Calculated properties

Within PBE, nickeline (nickel monoarsenide) is found to have a mass density of 7.632 g/cc, a mean nearest-neighbor separation of 2.455 Å, a lattice parameter a of 3.647 Å, a cell parameter along the c axis of 5.047 Å and a mean distance d_avg of the 8 nearest atoms from the Ni site of 2.472 Å. When it is measured, the density is 7.57 g/cm³ (hexagonal) and a = 3.619, c = 5.034 Å (NiAs type, 298 K).
Within PW91, fluorite-type cobalt disilicide (Fm-3m) is found to have a DOS within ~0.2 eV of EF of 0.356 states/eV per atom and a mean Fermi speed of 7.306 10⁵ m/s.
Within r²SCAN, rubidium nickel trichloride (P63/mmc) is found to have a net spin moment of 0.4 μB per atom.
Within PBE, NbMoAl4 (F222) is found to have a cell volume per atom of 16 Å³/atom.
MgSn3O4 (P4/mmm) was studied in MACE-MPA-0 (machine-learned potential) (remark: doubtful: it relaxed to a cell whose proportions differ from the given one's by over 8%; without LO-TO splitting), where its ω_max(Γ) equals 576 cm⁻¹.
Within SevenNet-l3i5 (machine-learned potential), CaSrPb2O6 (P4/mmm) is found to have a cell volume per atom of 16 Å³/atom.
Within r²SCAN, MgZn2O3 (Imm2) (at a pressure of 20 GPa) is found to have a distance from O to its farthest first-shell neighbor of 1.912 Å and a relative volume variation of -10.46 %.
Hf2CSi (Pmmn) (at a pressure of 3 GPa) was studied in r²SCAN, where its lattice parameter a equals 3.245 Å, its b lattice parameter equals 5.074 Å, its cell parameter along the c axis equals 7.470 Å, its mass density equals 10.72 g/cc and its mean nearest-neighbor separation equals 2.335 Å.